formula, symmetry, functional, magnetic moment [μB/atom]
trigonal MgCoO2, P3m1, DFT (r2SCAN), 0.00
Nb4MoGaSn2, I4/mcm, r2SCAN+rVV10, 0.00
orthorhombic ScZr3MoTc7, Pmm2, DFT (r2SCAN), 0.00
triclinic La3Mo4O12, P1, r2SCAN+U, 0.00
BeSiS3, P-42m, DFT (r2SCAN), 0.00
cubic Co2Pt3O8, P4332, r2SCAN+U, 0.00
cubic Li6Cu16Si7, Fm-3m, DFT (r2SCAN), 0.00
tetragonal TlYTe4, P4/nmm, r2SCAN+rVV10, 0.00